{"formula": "HfZrO4", "sg": "Pc", "case": "Ga on Hf's site next to Ta on Hf's site, an ordered alloy, in its lowest form at each charge", "xc": "HSE", "remark": "the supercell may bias an open shell's anisotropy; not checked against measurements", "formation energy change ΔE_form at the VBM for defect charge -1 and a -1.5% hydrostatic change in cell volume [meV]": -39, "formation energy change ΔE_form at the VBM for defect charge -1 and a +1.5% hydrostatic change in cell volume [meV]": 29, "ΔE_form (-2% biaxial strain, (001) plane, q = -1, EF at VBM) [meV]": -150, "change in defect formation energy at -1% strain under uniaxial stress along [100], charge state -1, Fermi level at the VBM [meV]": -18, "change in defect formation energy at +1% strain under uniaxial stress along [100], charge state -1, Fermi level at the VBM [meV]": 1}